[r2SCAN+rVV10] monoclinic Cs12Cd13Te22 (P2): formation energy per atom = -0.81 eV/atom
[HSE06] cubic Si15C12N4 (I-43m): calculated energy band gap = 2.83 eV
[r2SCAN+rVV10] Cs6Cd6Te11 (P1): Young's modulus = 14 GPa
[r2SCAN+rVV10] triclinic PF3·2HF (P1): crystal density = 2.16 g cm⁻³, formation energy with respect to competing phases = 70 meV/atom, atomisation energy per atom = 3.66 eV/atom
[r2SCAN+rVV10] NH4In8(PH4)I10 (Pm): average volume per atom = 27.8 Å3/atom
[r2SCAN] beta-MgPd3: crystal density = 9.39 g cm⁻³, formation energy with respect to competing phases = 8 meV/atom, atomisation energy per atom = 3.96 eV/atom, DOS at E_F = 0.92 per eV per atom
[r2SCAN] monoclinic LiYMgMoN4 (Pc): formation energy with respect to competing phases = 61 meV/atom
[r2SCAN] trigonal HfTi4B4C3 (P-3m1): formation energy per atom = -1.02 eV/atom
[r2SCAN] hexagonal LiGa2 (P63/mmc), (10-12)-oriented surface: workfunction = 3.96 eV
[r2SCAN] M-yttrium orthotantalate: crystal density = 7.54 g cm⁻³, formation energy with respect to competing phases = -62 meV/atom, atomisation energy per atom = 7.47 eV/atom [expt.: YTaO4 (phase not stated): density = 7.5 g/cm³ (Nb-activated phosphor)]
[r2SCAN] AuScO2 (R-3m), temperature: 300: maximum directional lattice thermal conductivity at room temperature from the Boltzmann transport equation with r2SCAN = 21.60 W m-1 K-1, mean κ_lat at room temperature with no phonon–isotope scattering (r2SCAN phonon BTE) = 17.55 W m-1 K-1, proportion of heat-carrying phonon scattering due to four-phonon interactions in an r2SCAN BTE calculation at room temperature = 13.6 %, Λ at κ_cum/κ_L = 0.5 (r2SCAN phonon BTE, 300 K) = 41.5 nm, lattice thermal conductivity κ_a at room temperature from r2SCAN BTE calculations = 15.52 W m-1 K-1, lattice contribution to the thermal conductivity along b at room temperature (Boltzmann transport, r2SCAN meta-GGA) = 15.52 W m-1 K-1
[r2SCAN, harmonic] TlV3O8 (P21/m): r2SCAN wavenumber of the lowest Γ-point optical phonon (negative when imaginary) = 27 cm-1, highest zone-centre mode frequency from r²SCAN, neglecting LO–TO splitting = 1035 cm-1, lowest r2SCAN phonon frequency at zone-boundary points q = G/2 (negative if imaginary) = 11 cm-1, largest imaginary phonon frequency (r2SCAN, given as negative, 0 if none) = 0 cm-1, max. phonon freq. (r2SCAN) = 1058 cm-1, mode-averaged phonon frequency ω_avg from the r2SCAN meta-GGA = 390 cm-1
[the Boltzmann equation for a metal (on r2SCAN's electron-phonon coupling, with PBEsol's spin-orbit correction)] rhombohedral HfTaB2N (R3m), spin-orbit: if heavy: phonon-limited electrical resistivity at room temperature = 18.25 μΩ-cm, r2SCAN electron-phonon resistivity at room temperature in the lowest-resistivity direction, including any SOC correction = 15.94 μΩ-cm, ρ_max/ρ_min over directions (r2SCAN, SOC-corrected where applicable) = 1.61, electron MFP at room temperature (r²SCAN, incl. SOC correction if any) = 9.8 nm, electron transport relaxation time τ_tr at room temperature (Drude model, r2SCAN, incl. any SOC correction) = 11.8 fs, ρ(300 K) for 8 nm × 8 nm wire (r2SCAN, SOC-corrected where applicable) = 32.9 μΩ-cm
[r2SCAN] monoclinic Pd7Ga2O10 (C2/m): formation energy per atom = -0.94 eV/atom
[r2SCAN] LuZrHgIn5 (P4/mmm): net spin moment = 0.00 μB per atom
[HSE06] ZnAlAsSe (P3m1): calculated minimum direct band gap = 1.87 eV, calculated band-gap energy (incl. SOC) = 1.77 eV
[r2SCAN+rVV10] orthorhombic PbP2S6 (Fdd2): crystal density = 3.45 g cm⁻³, formation energy with respect to competing phases = 61 meV/atom, atomisation energy per atom = 3.51 eV/atom
[a fit to the RPA's screening (on r2SCAN's bands)] Si3As4 (I-42m): screening wavenumber = 1.24 Å⁻¹
[r2SCAN+rVV10] orthorhombic Ca4SbBr5 (Cmmm): average volume per atom = 32.3 Å3/atom
[r2SCAN] tetragonal MgBeSn2P4 (I-4): shear elastic modulus = 39 GPa, Young's modulus = 99 GPa
[r2SCAN] hexagonal Ba3ReN3 (P63/m): net spin moment = 0.00 μB per atom
[r2SCAN] HoS (Fm-3m): logarithmic average phonon frequency ω_log in r2SCAN = 11.5 meV, r2SCAN London penetration depth λ_L in the clean limit = 36 nm, intrinsic coherence length ξ_0 from r²SCAN = 211 nm, superconducting gap variation over the Fermi surface (r2SCAN) = 59 %, λ⟨ω²⟩ (r2SCAN) = 197 meV²
[r2SCAN+D4] trigonal Y2NBrF (P-3m1): formation energy per atom = -2.56 eV/atom
[r2SCAN+U] CrIr2O6 (P42/mnm): net spin moment = 0.00 μB per atom